Within transition-state theory on HSE06-D3(BJ)//r²SCAN+rVV10, the reaction O-H* + Hf(NMe2)4 → O-Hf(NMe2)3* + HNMe2 (Hf(NMe2)4 = tetrakis(dimethylamido)hafnium) at a full inhibitor layer of trimethoxy(phenyl)silane (bound by SiPh(OMe)3 + H* → SiC8H11O2* + CH4O; 2.1 per nm²), less one molecule per cell, on amorphous SiO2 with 4.1 OH per nm² (1.45 nm² cell, gas at 10 Pa) (remark: not checked against measurements; a higher saddle may lie on the way; an unconfirmed saddle; one patch of a glass that a learned potential made; the reference layer relaxed to a lower form; the slab has a lower form; with estimated vibrations) is found to have an Arrhenius activation energy for reaction from the adsorbed state (250 °C) of 0.30 eV, a common logarithm of the forward reaction rate coefficient (per second, from the adsorbed state) at 250 °C of 7.9, a log10(k_rev/s⁻¹) at 250 °C of 0.0 and a log10 of the reaction probability at 250 °C of -1.3.

The initial uptake of tricarbonyl(trimethylenemethane)ruthenium with no inhibitor on bare (100)-oriented TiN relative to amorphous Si3N4 with surface group densities of 4.3 nm⁻² for NH2 and 4.3 nm⁻² for NH (precursor at 10 Pa) was studied in transition-state theory on r²SCAN+rVV10 (no better than guessing on published processes) (remark: this method missed its lab check on sticking probabilities; first steps on ideal surfaces, not a film's selectivity; one patch of a glass that a learned potential made; the limits are for a further step that takes 1 s or no time; the slab has a lower form; this approach missed its lab check on selectivity), where its log₁₀ of uptake rate on TiN(100) over Si3N4 (lower limit, 150 °C) equals 9.4, its log₁₀ of uptake rate on TiN(100) over Si3N4 (lower limit, 250 °C) equals 5.3, its log₁₀ of uptake rate on TiN(100) over Si3N4 (lower limit, 350 °C) equals 2.3, its log10 of the TiN(100)/Si3N4 uptake rate ratio, upper limit, at 150 °C equals 13.4, its log10 of the TiN(100)/Si3N4 uptake rate ratio, upper limit, at 250 °C equals 13.8 and its log10 of the TiN(100)/Si3N4 uptake rate ratio, upper limit, at 350 °C equals 12.1.

A free-standing 1.02 nm thick (100) film of Al3Sc (Pm-3m) (5 atomic layers, both faces Al-terminated, with 6 H atoms/nm² adsorbed in an ordered layer on the top face, 300 K, current along [011]) was studied in RPBE on rescaled r²SCAN geometries (remark: not checked against measurements), where its width-normalized ballistic conductance at ΔE_F = -0.2 eV equals 6.05 G₀/nm, its width-normalized ballistic conductance at ΔE_F = -0.1 eV equals 7.01 G₀/nm, its width-normalized ballistic conductance at ΔE_F = +0.1 eV equals 7.73 G₀/nm and its width-normalized ballistic conductance at ΔE_F = +0.2 eV equals 7.49 G₀/nm.

the gas-phase ion-pair formation e⁻ + Rh(NH2)(chd) → Rh(NH2)⁻ + chd⁺ + e⁻ (chd: 1,3-cyclohexadiene) was studied in PBE0-D3(BJ)//ωB97X-D3(BJ) (remark: not checked against measurements; the double hybrid and the other functionals disagree), where its thermodynamic threshold (T = 0 K) equals 10.02 eV.